[optB88-vdW//rev-vdW-DF2] HCOOH* + F* → HCOO* + HF* on Rh(111) (remark: the same calculation in rev-vdW-DF2 missed its lab check; a lower minimum lies just before the saddle; the top lies below the separated reactants or products): E_act vs. separately adsorbed reactants = -0.25 eV
[rev-vdW-DF2] reaction step from Zn(C2H5)* and MoO2Br2* to Zn(C2H5)Br* and MoO2Br* on the Mo(110) facet (remark: this method missed its lab check; only an estimate, as no saddle converged; a reactant or product has no intact minimum): E_act vs. separately adsorbed reactants = 1.22 eV
[r2SCAN+rVV10//rev-vdW-DF2] acac* + NH3* → Hacac* + NH2* on Ir(211), Hacac: acetylacetone (enol), acac: acetylacetonate (remark: the same calculation in rev-vdW-DF2 missed its lab check; the barrier may be too low, as DFT didn't follow the whole path): E_act vs. separately adsorbed reactants = 1.14 eV
[r2SCAN+rVV10//rev-vdW-DF2] reaction TiI4* + SiH3* → TiI3* + SiH3I* on Si-terminated C49-TiSi2(021) (axes a < c < b) (remark: the same calculation in rev-vdW-DF2 missed its lab check; the surface itself rearranges; further bonds break past the saddle): E_act vs. separately adsorbed reactants = 1.55 eV